First-principles data

## TaWMo2P4 in P3m1
GGA-PBEsol results
bulk modulus B: 236 GPa

## Mg1 S1 Se3 Zn3 in P3m1, (112̄0) surface, 7.9 Å thick film
HSEsol results
EA: 3.36 eV

## Ga2 Y3 Zn1 in P3̄m1
HSE results
calculated bandgap energy: 0.00 eV

## Ba4 Ge7 Si1 in R3
PET-OMAD-S (machine-learned potential) results
transverse acoustic velocity v_T in polycrystalline form: 2.325 km/s
θ_D^el: 256.0 K

## Ba3 Cl2 O5 Tb2 in I4/mmm, terbium-site strontium, 1 of 4 replaced
GGA-PBEsol results
calculated largest energy gap near the Fermi level: 1.401 eV
calculated gap between the highest occupied and lowest unoccupied levels: 0.000 eV

## V2Ir3Al in P4/mmm, (110) surface, 3.9 Å film
r²SCAN results
electron work function: 4.86 eV

## Cr3 Fe1 Ta2 in R3̄m
AM05 results
net spin moment: 0.25 μ_B/atom

## Se1 Ti3 in Cmcm, (010) surface, 9.4 Å thick film
HSE results
calculated bandgap energy: 0.00 eV